First-principles data

* anatase TiO2 with 1 Y for Ti and 1 interstitial Li in 16 formula units, lowest arrangement found, stress-free, space group P1, the ideal anatase cell's axes a ≤ b: GGA-PBEsol (remark: the same calculation in PBEsol on the r2SCAN+rVV10 structure missed its lab check) electronic dielectric constant along a 6.45, high-frequency dielectric constant along b 6.40, c-axis electronic dielectric constant 5.94
* a (001) superlattice of anatase TiO2 and GeO2, 2 and 1 cation planes in turn, stress-free, space group C2/c, the ideal anatase cell's axes a ≤ b: PBEsol on r2SCAN+rVV10 geometries (remark: this method missed its lab check) electronic dielectric constant along a 5.82, high-frequency dielectric constant along b 5.82, c-axis electronic dielectric constant 5.64
* lanthanum- and potassium-codoped perovskite SrHfO3, 1 La and 1 K for Sr per 8 formula units, lowest arrangement found, stress-free, space group Pm, pseudocubic axes a ≤ b ≤ c: GGA-PBEsol (remark: the same calculation in PBEsol on the r2SCAN+rVV10 structure missed its lab check) electronic dielectric constant along a 4.46, high-frequency dielectric constant along b 4.48, c-axis electronic dielectric constant 4.49
* perovskite BaZrO3 with 1 substitutional Ba_Zr and 1 V_O in 8 formula units, lowest arrangement found, stress-free, space group P1, pseudocubic axes a ≤ b ≤ c: PBEsol on r2SCAN+rVV10 geometries (remark: this method missed its lab check) electronic dielectric constant along a 4.82, high-frequency dielectric constant along b 4.88, c-axis electronic dielectric constant 4.89